First-principles data

Crystal  Symmetry  Case  Functional  Remark  Result
gaseous SiMe3(OAc)  -  name: (acetato)trimethylsilane  ωB97M-V without VV10//ωB97X-D3(BJ)  not checked against measurements  mean static electronic polarizability 13.8 Å³
anatase titania  I4<sub>1</sub>/amd, tetragonal  interstitial Ag  DFT-r2SCAN  the spin is unsure; a lower state may be missing  unpaired electrons (charge +3) 0.0; unpaired electrons (charge +2) 1; unpaired electrons (charge +1) 0.0; local moment on the Ag atom (charge +2, in its PAW sphere) 0.39 μB
Cl-Si(100)(2×1) with one Si-Cl bond on each dimer atom  -  one impact of a neutral 50 eV Ar atom, incident along the normal, aimed at a point 0.1 Å from the highest atom, which is Cl, on a line that passes 0.10 Å from Cl 1.9 Å above the top and 0.67 Å from Si at the top, slab at 0 K  DFT-r2SCAN  not checked against measurements; one trajectory, not a mean  lasting energy change (of the relaxed slab and whatever left it, at rest, over the untouched slab and the free projectile) 9.89 eV
amorphous Ga<sub>2</sub>O<sub>3</sub>  -  Ga atom (bonded to 4 O; 2.77 Å from the defect) at interstitial H (charge +1; as a hydroxyl; nearest metals Ga at 2.5 Å, Ga at 2.7 Å, Ga at 2.8 Å, Ga at 2.8 Å and Ga at 2.8 Å)  DFT-r2SCAN  not checked against measurements; a learned potential made the glass; without the cell's charged background, about 0.2 eV higher per unit of positive charge; with the core hole its sign may differ  initial-state Ga 1s binding-energy shift (relative to its element's mean in the defect-free film) 0.15 eV; initial-state Ga 1s binding-energy shift (relative to the same atom without the defect) 0.08 eV
WSi2  I4/mmm  interstitial Si  r2SCAN + dilute-defect thermodynamics  not checked against measurements; may not be converged with the cell's size  effective formation energy at low temperature (stoichiometric crystal) 6.11 eV
titanium disilicide  Fddd, orthorhombic  Ru diffusing by the vacancy mechanism, at a Ti lattice site with a paired Ti vacancy, cell axes ordered a < b < c, rich limits bounded by the pure elements or by spontaneously forming vacancies, no competing compounds included  DFT-r2SCAN  this method missed its lab check; an upper bound; diffusion in real samples may be far faster  activation energy of diffusion with equilibrium vacancies (Ti-rich) 8.03 eV; activation energy of diffusion with equilibrium vacancies (Si-rich) 6.44 eV
4H-carborundum  -  S at the Si position, at the k site of Si, total magnetic moment 1 μ_B for q = +1 and 0 μ_B for q = 0  HISS  the same atoms are lower as another defect; such values missed their lab check  emission width at 0 K (electron capture at charge +1) 0.43 eV; emission width at 0 K (hole capture at charge 0) 0.45 eV
zero-bias junction of FE Hf<sub>0.5</sub>Zr<sub>0.5</sub>O<sub>2</sub>(001) (Pca2_1) with Ti-terminated TiN(111) on both sides  -  8 cation planes thick, ordered alloy, rock-salt TiN strained to fit the film, abrupt single-domain model, polarization counted from cubic fluorite, polarized from bottom to top, with one O vacancy in the outermost layer at the top interface, one per 79 Å², neutral cell  PBEsol with a finer k-mesh on r2SCAN+rVV10 geometries  not checked against measurements; the film became distorted at an interface  vacancy formation energy (relative to O2 at 0 K, uncorrected) 5.22 eV
CHCHCHCHC(ads) → CHCCHCHC(ads) + H(ads) on the W(110) surface  -  -  optB88-vdW//rev-vdW-DF2  the same calculation in rev-vdW-DF2 missed its lab check  activation barrier from the adsorbed reactant 0.37 eV
two-atom system of uncharged Mn and As in free space  -  most stable electronic state found, plus sign indicates excess positive charge on the As side  scalar-relativistic r2SCAN  -  dipole moment (2 Å apart) -3.38 D; dipole moment (2.2 Å apart) -3.81 D
otherwise bare Si(001)-2×1 with one P atom in the nearest like top site that isn't bonded to the site  -  reaction BH2* → BH* + H* (decomposition of an adsorbed fragment; the group's H moves to a surface Si atom that is three or more bonds from its site, and its B atom bonds to a surface Si atom that is two bonds from its site) at the two atoms of one dimer (Si-BH2 and Si-H), 2.36 nm² surface cell  HSE06-D3(BJ)//r2SCAN+rVV10  r2SCAN+rVV10 missed its lab check on barriers; a bare dimer is flat rather than buckled in some state; its electronic state is in doubt; the surface rearranged as it relaxed  activation barrier 1.90 eV; reverse barrier 2.31 eV
ZrO<sub>2</sub>:Gd (Pca2₁, 12.5% cation-site substitution, 3.12% of O sites vacant for charge balance)  -  biaxially strained (+2%) (111) film, one Zr<sub>28</sub>Gd<sub>4</sub>O<sub>62</sub> special quasi-random supercell, monodomain state, direction 1 the long axis and direction 3 the polar axis, with P measured from fluorite  DFT-PBEsol  not checked against measurements; the polar phase is strongly distorted; a more distorted form of the stress-free polar phase is lower  elastic constant C11 261 GPa; elastic constant C22 326 GPa; elastic constant C33 341 GPa; elastic constant C23 112 GPa; elastic constant C13 82 GPa; elastic constant C12 98 GPa
bare Cu(111) slab  -  reaction C6H6 → C6H5* + H* (by C-H scission), cell footprint 0.88 nm², gas pressure set to 10 Pa  transition-state theory on optB88-vdW//r2SCAN+rVV10  r2SCAN+rVV10 missed its lab check on sticking probabilities; assumes that the H is carried off  log10 of the net rate per site in s⁻¹, ignoring competing reactions (150 °C) -10.9; log10 of the net rate per site in s⁻¹, ignoring competing reactions (250 °C) -8.5; log10 of the net rate per site in s⁻¹, ignoring competing reactions (350 °C) -6.8; log10 of the net rate per site in s⁻¹, ignoring competing reactions (450 °C) -5.5
reaction MoHCp2* → MoH(Cp)* + (Cp)* on Mo(321)  -  -  rev-vdW-DF2  this method puts whole depositions too far uphill  reaction energy (each species adsorbed separately) -0.72 eV
two-atom system of uncharged P and Mo in free space  -  lowest-energy electronic solution found, head-on encounter, energy as E<sub>CM</sub>  scalar-relativistic r2SCAN  not checked against measurements  distance of closest approach (at 1 eV) 1.684 Å; distance of closest approach (at 3 eV) 1.620 Å; distance of closest approach (at 10 eV) 1.477 Å; distance of closest approach (at 30 eV) 1.278 Å; distance of closest approach (at 100 eV) 1.017 Å; distance of closest approach (at 300 eV) 0.774 Å
SiH3(NMe2) adsorbed on α-cristobalite SiO2(101) with 4.9 F per nm²  -  non-dissociative adsorption, θ = 0.61 nm⁻²  RPBE-D3//r2SCAN+rVV10  not checked against measurements  adsorption energy (negative if bound) -0.35 eV
gas-phase dissociative electron attachment e⁻ + MnCp(OH) → Mn(OH)⁻ + Cp  -  -  PBE0-D3(BJ)//ωB97X-D3(BJ)  not checked against measurements  thermochemical threshold energy at 0 K 2.36 eV
gaseous MoBr(CO)⁺  -  quintet, cation of: bromo(carbonyl)molybdenum  ωB97X-D3(BJ)  -  harmonic wavenumber (mode 1 of 6 in ascending order) 56 cm-1; harmonic wavenumber (mode 2 of 6 in ascending order) 300 cm-1; harmonic wavenumber (mode 3 of 6 in ascending order) 319 cm-1; harmonic wavenumber (mode 4 of 6 in ascending order) 334 cm-1; harmonic wavenumber (mode 5 of 6 in ascending order) 342 cm-1; harmonic wavenumber (mode 6 of 6 in ascending order) 2301 cm-1
SiF<sub>3</sub>/Ir(211) adsorption system  -  -  r2SCAN+rVV10//rev-vdW-DF2  the same calculation in rev-vdW-DF2 missed its lab check  formation energy (against HF(g), SiH4(g) and H2(g)) -5.75 eV
two-atom system of uncharged Mg and Ni in free space  -  lowest-lying electronic state obtained  scalar-relativistic r2SCAN  -  energy of the next electron configuration found above the lowest (1 Å apart) 0.18 eV; energy of the next electron configuration found above the lowest (1.1 Å apart) 0.39 eV; energy of the next electron configuration found above the lowest (1.2 Å apart) 0.63 eV; energy of the next electron configuration found above the lowest (1.3 Å apart) 0.90 eV; energy of the next electron configuration found above the lowest (1.6 Å apart) 0.61 eV; energy of the next electron configuration found above the lowest (1.8 Å apart) 0.04 eV
AlN(10-10), with one NH2 on each top Al and one H on each top N  -  band of the rock of CH3 bonded to C (mixed with the C-C stretch of CH3 bonded to C; N-C stretch of CH2 bonded to C and N; the 2nd highest in wavenumber of 3 such; 3 modes per cell) at the reacting site after the step N-H* + Hf(NEtMe)4 → N-Hf(NEtMe)3* + HNEtMe, 0.9 nm² cell  r2SCAN+rVV10  noisy force constants; the product may have lower forms  harmonic wavenumber of the band's lowest mode 882 cm-1; harmonic wavenumber of the band's highest mode 904 cm-1
gas-phase reaction WO2HBr → WO2 + HBr  -  -  transition-state theory on ωB97M(2)//PBE0-D3(BJ)  not checked against measurements; the saddle lies below the separated products  log10 of the high-pressure rate constant in s⁻¹ (200 °C) -24.9; log10 of the high-pressure rate constant in s⁻¹ (300 °C) -17.6; log10 of the high-pressure rate constant in s⁻¹ (400 °C) -12.6
dissociation of surface-bound cyclo[CH<sub>2</sub>CH<sub>2</sub>CH<sub>2</sub>CH<sub>2</sub>CH<sub>2</sub>] into cyclo[CH<sub>2</sub>CH<sub>2</sub>CH<sub>2</sub>CH<sub>2</sub>CH]* and H* on Mo<sub>3</sub>Si(110) terminated by Si  -  -  RPBE//rev-vdW-DF2  not checked against measurements  reaction energy (each species adsorbed separately) 0.53 eV
InGaZnO4  P2/m  Li on Zn's site, Ga and Zn ordered in rows, charge +1, spin 1, about C1 symmetry, nucleus: Ga with 4 O at 1.84 to 1.87 Å, 2.66 Å from the atom with the most spin  DFT-HSE06  the isotropic part lacks core polarization  isotropic ⁶⁹Ga hyperfine coupling a -17.7 MHz; axial ⁶⁹Ga hyperfine coupling b (A∥ = a + 2b) -0.27 MHz